Computed values

GGA-PBEsol predicts that the (010) surface of Ca2ScOsO6 [P21/c] (11.2 Å film) (remark: not the ground state; doubtful: the gap is so narrow that the bands may be crossed or inverted) has a calculated band gap of 0.07 eV.

MACE-MPA-0+D3(BJ) (machine-learned potential) gives a substitutional calcium impurity at the sodium site in elpasolite Cs$_{2}$NaLaCl$_{6}$ [Fm-3m, cubic] (1 in 4) a substitutional energy of -1.04 eV.

r²SCAN predicts that the (1 0 1) face of Ti$_{2}$Ru$_{3}$Ga [P4/mmm, tetragonal] (11.5 Å film) has a mean nearest-neighbour (NN) spacing of 2.533 Å, a distance between the top and bottom atomic planes of the slab of 10.31 Å and a closest atom–atom distance of 2.404 Å.

DFT-LDA predicts that As$_{4}$O$_{2}$SeS$_{3}$ [Cm, monoclinic] has a directionally averaged hole effective mass (harmonic mean) of 0.932 m0.

r2SCAN+D3(BJ)-ATM predicts that a neutral cadmium vacancy in CsK$_{2}$CdF$_{5}$ [Immm, orthorhombic] (36-atom cell, from the pure elements) has a formation energy E$_{f}$ of 8.41 eV.

r²SCAN gives CoPtCu2 [P4mm] a compression modulus of 187 GPa.

GGA-PBEsol gives a substitutional selenium impurity at the arsenic site in B$_{4}$PAsSb$_{2}$ [Pmm2, orthorhombic] (1 in 8) (remark: doubtful) a substitutional energy of 1.10 eV.

HSE predicts that a substitutional antimony impurity at the zinc site (12-fold site) in Zr$_{3}$Zn$_{3}$N [Fd-3m, cubic] (1 in 12) has a substitutional energy of -0.26 eV.

DFT-LDA gives Pb substituting for Nb (site 1 of 3) in TaNb6C2N5 [P-6m2] (16.7% Pb) a N(E) within ~0.4 eV of E$_{F}$ of 0.391 states/eV per atom.

HSE predicts that the (11-20) face of LuLaO$_{2}$ [R-3m, rhombohedral] (6.7 Å film) has a calculated band gap of 0.00 eV.

GGA-PBEsol gives a substitutional sulfur impurity at the nitrogen site (next to 4 Ga and 2 Sc) in ordered Sc$_{0.4}$Ga$_{0.4}$Al$_{0.2}$N [C2/m, monoclinic] (1 in 15) a calculated maximum bandgap in the neighbourhood of the Fermi energy of 1.107 eV and a calculated energy gap between occupied and unoccupied states of 0.000 eV.

r²SCAN gives a neutral platinum vacancy (10-fold site) in MoPt$_{2}$Si$_{3}$ [Pmc2$_{1}$, orthorhombic] (24-atom cell) a N(E) within ~0.4 eV of E$_{F}$ of 0.250 states/eV per atom.

r²SCAN gives ordered LiBa$_{0.5}$Sr$_{0.5}$Bi [P-3m1, trigonal] a directionally averaged hole effective mass (harmonic mean) of 0.168 m0.

r²SCAN predicts that a neutral phosphorus vacancy (5-fold site) in Y$_{2}$Ni$_{4}$CuP$_{3}$ [P-4m2, tetragonal] (40-atom cell, from the pure elements) has a formation energy E$_{f}$ of 2.84 eV.

PBEsol+DMFT gives V2AlC MAX phase [P63/mmc] a maximum PM-phase persistent d-shell moment of 0.147 μ_B and a largest unscreened (instantaneous) d-shell local moment of 1.790 μ_B.

r2SCAN+D3(BJ) gives a two-dimensional (2D) nanosheet of TiTe$_{2}$ [P6$_{3}$mc, hexagonal] (3 layers) a mean nearest-neighbour (NN) spacing of 2.763 Å, a vertical distance between the top and bottom atoms of 17.02 Å and an average interlayer distance d of 6.795 Å.

PBEsol+DMFT predicts that a substitutional bismuth impurity at the cobalt site in double perovskite La$_{2}$CoPtO$_{6}$ (1 in 4) has a maximum PM-phase persistent d-shell moment of 2.813 μ_B and a largest unscreened (instantaneous) d-shell local moment of 2.855 μ_B.

vdW-DF3-opt2 gives ordered Sn$_{0.1}$Ge$_{0.8}$Si$_{0.1}$ [R3m, rhombohedral] a N(E) within ~0.4 eV of E$_{F}$ of 0.059 states/eV per atom.

HSE gives Ag substituting for Ir in SrIr2Ge2 [I4/mmm] (1 in 10) a N(E) within ~0.4 eV of E$_{F}$ of 0.296 states/eV per atom.

PET-OMAD-S (machine-learned potential) gives Zr$_{2}$TiVN$_{4}$ [R3m, rhombohedral] a compression modulus of 256 GPa.

GGA-PBEsol predicts that a neutral Hf interstitial in HfCuGeSi [P4/nmm] (32-atom cell) has a N(E) within ~0.4 eV of E$_{F}$ of 0.268 states/eV per atom.

r²SCAN predicts that a neutral sulfur vacancy in Y$_{6}$SiTe$_{3}$S$_{2}$ [C2/m, monoclinic] (36-atom cell, from the pure elements) has a formation energy E$_{f}$ of 5.17 eV.

HSE predicts that the (11-20) face of hcp Au [P6$_{3}$/mmc, hexagonal] (7.1 Å film) (remark: doubtful) has a N(E) within ~0.2 eV of E$_{F}$ of 0.198 states/eV per atom.

r2SCAN+D3(BJ) predicts that OsOCl$_{2}$ [Immm, orthorhombic] has a N(E) within ~0.2 eV of E$_{F}$ of 0.217 states/eV per atom and a Fermi velocity averaged over the Fermi surface of 8.231 10⁵ m/s.